Q: What does DFT-LDA give for Cd₂Mg₄Se₃Te₃ (space group P3m1)?
A: The calculated smallest direct gap is 0.602 eV.

Q: What does DFT-LDA give for YOI (space group R-3m) (+2.4% biaxial strain in the (0001) plane, other dimensions held)?
A: The calculated smallest direct gap is 2.426 eV.